{"compound": "amorphous HfSiO4", "system": "reaction Hf-O + CH3OH → Hf-OCH3 + H-O of one molecule with one Hf-O bond, at one 2.19 Å bond picked as typical, with the attacked Hf bonded to 7 O, and the leaving O to 1 Si and 2 Hf at angles of 87° and 136° to the bond, before the molecule comes", "method": "r2SCAN+rVV10", "remark": "a learned potential made the glass", "Bader charge on the attacked Hf atom [e]": 2.65, "leaving O Bader charge [e]": -1.53}